HSE06-D3(BJ)//r2SCAN+rVV10 gives the reaction Si-O-H* + Zr(NMe2)4 → Si-O-Zr(NMe2)3* + HNMe2 (next cycle's ligand exchange; following O-H* + SiCl4 → O-SiCl3* + HCl and then O-SiCl3* + H2O → O-SiCl2(OH)* + HCl and then O-SiCl2(OH)* + H2O → O-SiCl(OH)2* + HCl and then O-SiCl(OH)2* + H2O → O-Si(OH)3* + HCl; the grafted Si is bonded to one O of the surface) on OH-terminated α-cristobalite SiO₂(101) with 4.9 OH nm⁻² as single silanols (1.63 nm² supercell) a calculated thin-slab Eg including surface states prior to reaction of 7.65 eV, an energy of the slab's highest occupied state with respect to vacuum prior to reaction of -8.91 eV, a lowest unoccupied eigenvalue of the slab prior to the step (E_vac = 0) of -1.25 eV, a calculated thin-slab band gap including surface states after the reaction and removal of any gaseous product of 4.58 eV, a slab HOMO energy vs. vacuum after reaction (any gas-phase product removed) of -5.73 eV and a vacuum-referenced LUMO level of the slab after the step and desorption of any gaseous product of -1.15 eV.